DFT results

Na2La2Si3O10 in No. 139, under biaxial strain of -0.8% in the (001) plane | DFT (PBEsol) | mean electron effective mass: 0.66 m_e